SevenNet-0 (machine-learned potential) predicts that PdRuF6 (#147) has a formation enthalpy of -1.4 eV/atom.

MGGAC predicts that Hf3Zr3CoBi2 (P-62m) (+1% biaxial strain in the (0001) plane) has a N(E) within ~0.2 eV of E_F of 0.606 states/eV per atom.

Experiment gives YCo2 (amorphous) a saturation moment per atom of 1.07 μB (per Co atom, extrapolated to 0 K). MGGAC gives cubic Laves phase YCo2 (Fd-3m) a magnetic moment per atom of 0.6 μB per atom.

r2SCAN predicts that FePt4PdAs (#123) (on the lattice of FePt4PdP) has a N(E) within ~0.4 eV of E_F of 0.362 states/eV per atom and a highest spin magnetic moment among all atomic sites of 3.584 μB.

rigid-ion Morse (force field) predicts that Al4ZrTi2O12 (#148) (+1.5% uniaxial strain along [11-20]) has a volume per atom of 10 Å³ per atom.

PET-OMat-S (machine-learned potential) gives HgGa4As4S (#160) (remark: without LO-TO splitting) a highest phonon wavenumber at q = 0 (without LO–TO splitting) of 333 cm⁻¹.

PBEsol predicts that ReCoIn (#107) has a formation enthalpy of 0.2 eV/atom.

HSE06 predicts that GeSiC (I-4m2) (remark: doubtful) has a calculated VBM–CBM gap of 0.2 eV.

PBE+U gives SrCr2V2O8 (#1) a magnetic moment per atom of 0.6 μB per atom.

PBEsol+D3(BJ) predicts that CI3F (Pnma) (at 4.5 GPa) (remark: doubtful) has an effective mass of electrons of 1.27 m0.

mBJ predicts that C8O4Se2 (#29) has a harmonic average of the effective mass of holes over crystal directions of 2.010 m0.

MACE-MPA-0 (machine-learned potential) gives PbZn2S3 (#156) a volume per atom of 24 Å³ per atom.

HSE06 predicts that CaGe4O9 (#5) has an effective mass of electrons of 0.36 m0.

TM predicts that ZnSeO4 (I41/a) (+1.5% uniaxial strain along [100]) has a median photon energy hν for optical transitions of 8.990 eV.

r2SCAN gives CdZn3Se4 (#121) a VRH shear modulus G of 25.66 GPa, a Young's modulus (Voigt–Reuss–Hill average) of 67.64 GPa, an elastic modulus C11 of 83.31 GPa, an elastic modulus C12 of 51.48 GPa and an elastic modulus C13 of 51.46 GPa.

HSE06 predicts that Mg2Pb3GeSn2S8 (#12) (on the lattice of Mg2Pb3GeSn2Se8) has a calculated minimum vertical band gap of 0.887 eV.

r2SCAN predicts that Zn5HgS6 (#1) has an effective mass of electrons of 0.16 m0.

HSE06 gives TaMoIrRh (#47) (remark: without LO-TO splitting) a highest phonon wavenumber at q = 0 (without LO–TO splitting) of 222 cm⁻¹.

DD-r2SCANH gives Rb2ZrI3Br3 (#166) a calculated minimum vertical band gap of 4.049 eV.

LDA gives PbCd4Se5 (Imm2) (remark: doubtful: it includes the strain energy of another functional's geometry) a formation enthalpy of -0.4 eV/atom.

SevenNet-l3i5 (machine-learned potential) gives AlGaBr6 (Fm-3m) a volume per atom of 35 Å³ per atom.

SevenNet-l3i5 (machine-learned potential) gives BaSrHf2O6 (Fm-3m) (remark: without LO-TO splitting) a highest phonon wavenumber at q = 0 (without LO–TO splitting) of 812 cm⁻¹.

r2SCAN+D4 predicts that C6Al2Cl10N2S4 (#2) (-1% uniaxial strain along [001]) has a calculated VBM–CBM gap of 0.9 eV.

rev-vdW-DF2 gives ZrTe5 (Cmcm) (-1% biaxial strain in the (001) plane) a volume per atom of 33 Å³ per atom.